{"compound": "amorphous InGaZnO4", "system": "O atom (bonded to 2 In and 1 Ga at 1.83 to 2.25 Å), defect-free, quenched sample 3", "method": "LAK on r2SCAN geometries", "remark": "such values missed their lab check; a learned potential made the glass", "oxygen-17 quadrupolar coupling C_Q [MHz]": 2.94}
{"compound": "In-Ga-Zn oxide (amorphous, 4:1:1 metal atomic ratio)", "system": "O atom (bonded to 2 In and 2 Ga; 2.92 Å from the defect) at an O vacancy holding one H (charge -1; as H on metal; the missing O was bonded to 2 In and 2 Ga; nearest metals Ga at 1.8 Å, Ga at 2.2 Å, In at 2.3 Å, In at 2.3 Å and Ga at 3.4 Å)", "method": "LAK on r2SCAN geometries", "remark": "such values missed their lab check; a learned potential made the glass; the structure isn't a minimum in HSE06; it may ionize in a larger cell; metals trap two of the electrons, and in HSE06 such forms are almost never as stable as charge +1", "oxygen-17 quadrupolar coupling C_Q [MHz]": 4.04}
{"compound": "amorphous indium zinc oxide with an atomic In:Zn ratio of 1:2", "system": "O atom (bonded to 5 Zn; 3.59 Å from the defect) at interstitial H (charge +1; as a hydroxyl; nearest metals Zn at 2.4 Å, Zn at 2.6 Å, Zn at 2.6 Å, Zn at 2.6 Å and Zn at 2.7 Å)", "method": "DFT (r2SCAN)", "remark": "such values missed their lab check; a learned potential made the glass; the structure isn't a minimum in HSE06", "oxygen-17 quadrupolar coupling C_Q [MHz]": 1.82, "quadrupolar asymmetry": 0.39}
{"compound": "amorphous Ga2O3", "system": "O atom (bonded to 3 Ga at 1.83 to 1.89 Å), defect-free, quenched sample 2", "method": "DFT (r2SCAN)", "remark": "such values missed their lab check; a learned potential made the glass", "oxygen-17 quadrupolar coupling C_Q [MHz]": 5.90, "quadrupolar asymmetry": 0.10}
{"compound": "amorphous indium gallium oxide with an atomic In:Ga ratio of 1:2", "system": "O atom (bonded to 2 In and 1 Ga at 1.82 to 2.11 Å), defect-free, quenched sample 1", "method": "r2SCAN with semicore states", "remark": "such values missed their lab check; a learned potential made the glass", "oxygen-17 quadrupolar coupling C_Q [MHz]": 4.99}
{"compound": "amorphous In-Ga oxide (In:Ga = 2:1)", "system": "O atom (bonded to 3 In and 1 Ga; 3.12 Å from the defect) at an O vacancy (charge 0; the missing O was bonded to 2 In and 1 Ga; nearest metals In at 1.7 Å, In at 1.7 Å, Ga at 2.6 Å, Ga at 3.1 Å and Ga at 3.3 Å)", "method": "HSE06 on r2SCAN geometries", "remark": "such values missed their lab check; a learned potential made the glass; it may ionize in a larger cell", "oxygen-17 quadrupolar coupling C_Q [MHz]": -2.82}
{"compound": "amorphous indium zinc oxide with an atomic In:Zn ratio of 1:1", "system": "O atom (bonded to 3 In and 1 Zn at 1.98 to 2.34 Å), defect-free, quenched sample 4", "method": "r2SCAN with semicore states", "remark": "such values missed their lab check; a learned potential made the glass", "oxygen-17 quadrupolar coupling C_Q [MHz]": 2.78}
{"compound": "amorphous In-Ga-Zn oxide (In:Ga:Zn = 2:2:1)", "system": "O atom (bonded to 4 In; 2.95 Å from the defect) at interstitial H (charge +1; as a hydroxyl; nearest metals In at 2.4 Å, In at 2.6 Å, Ga at 2.7 Å, In at 3.1 Å and In at 3.3 Å)", "method": "HSE06 on r2SCAN geometries", "remark": "such values missed their lab check; a learned potential made the glass; includes a lasting rearrangement of the glass", "oxygen-17 quadrupolar coupling C_Q [MHz]": -2.21}
{"compound": "amorphous In-Ga-Zn oxide (In:Ga:Zn = 2:1:1)", "system": "O atom (bonded to 2 In and 1 Zn; 2.65 Å from the defect) at an O vacancy holding one H (charge -1; as H on metal; the missing O was bonded to 2 In and 1 Ga; nearest metals In at 1.9 Å, Ga at 2.1 Å, In at 2.3 Å, Zn at 2.7 Å and Zn at 3.2 Å)", "method": "HSE06 on r2SCAN geometries", "remark": "such values missed their lab check; a learned potential made the glass; it may ionize in a larger cell; metals trap two of the electrons, and in HSE06 such forms are almost never as stable as charge +1", "oxygen-17 quadrupolar coupling C_Q [MHz]": 4.89}
{"compound": "In-Ga-Zn oxide (amorphous, 1:3:2 metal atomic ratio)", "system": "O atom (bonded to 2 In and 1 Ga; 2.78 Å from the defect) at interstitial H (charge +1; as a hydroxyl; nearest metals Ga at 2.4 Å, Ga at 2.5 Å, Ga at 2.5 Å, Ga at 2.7 Å and In at 3.2 Å)", "method": "LAK on r2SCAN geometries", "remark": "such values missed their lab check; a learned potential made the glass", "oxygen-17 quadrupolar coupling C_Q [MHz]": 3.76}
{"compound": "In-Ga-Zn oxide (amorphous, 3:1:1 metal atomic ratio)", "system": "O atom (bonded to 4 In at 2.12 to 2.35 Å), defect-free, quenched sample 2", "method": "r2SCAN with semicore states", "remark": "such values missed their lab check; a learned potential made the glass", "oxygen-17 quadrupolar coupling C_Q [MHz]": 1.30}
{"compound": "amorphous gallium zinc oxide with an atomic Ga:Zn ratio of 2:1", "system": "O atom (bonded to 2 Ga and 1 Zn; 3.58 Å from the defect) at interstitial H (charge -1; as a hydroxyl; nearest metals Ga at 2.4 Å, Zn at 2.4 Å, Ga at 2.7 Å, Ga at 2.9 Å and Ga at 2.9 Å)", "method": "LAK on r2SCAN geometries", "remark": "such values missed their lab check; a learned potential made the glass; metals trap two of the electrons, and in HSE06 such forms are almost never as stable as charge +1; includes a lasting rearrangement of the glass; the sign means little, as η is near 1", "oxygen-17 quadrupolar coupling C_Q [MHz]": -5.33}